a-InGaO (In:Ga = 1:1), In atom (with a share of the trapped electrons; neighbours O at 2.13, 2.14, 2.24 and 2.35 Å; nearest metal In at 2.79 Å; 2.84 Å from the defect) at interstitial H (charge -1; as a hydroxyl; nearest metals Ga at 2.6 Å, In at 2.7 Å, In at 2.9 Å, In at 2.9 Å and Ga at 2.9 Å); r²SCAN (remark: not checked against measurements; a learned potential made the glass; metals trap two of the electrons, and in HSE06 such forms are almost never as stable as charge +1; without the cell's charged background, about 0.2 eV higher per unit of positive charge; with the core hole its sign may differ); initial-state In 1s binding-energy shift (relative to its element's mean in the defect-free film) 0.28 eV; initial-state In 1s binding-energy shift (relative to the same atom without the defect) 0.19 eV